When Sr₂Zn₄In₃Ge (P4̄m2) is calculated with DFT (r2SCAN), the formation energy from the elements is -0.34 eV/atom.
We ran DFT (r2SCAN) on ZnBeS₂ (P4̄m2) and found that its formation energy from the elements is -1.07 eV/atom.
We ran DFT (r2SCAN) on Ba2NpTaO6 (C2/m) and found that its formation energy from the elements is -3.31 eV/atom.
We ran DFT (r2SCAN) on IrAl₅ (I4/mcm) and found that its formation energy from the elements is -0.49 eV/atom.
We ran r2SCAN+rVV10 on Ba₂AsI (R3̄m) and found that its formation energy from the elements is -1.76 eV/atom.
We ran DFT (r2SCAN) on ZrNiGe (P2₁/m) and found that its formation energy from the elements is -0.81 eV/atom.
We ran DFT (r2SCAN) on PbCuTe₂O₇ (Pbcm) and found that its formation energy from the elements is -1.10 eV/atom.
When PrCo₂Ga (P2/m) is calculated with DFT (r2SCAN), the formation energy from the elements is -0.11 eV/atom.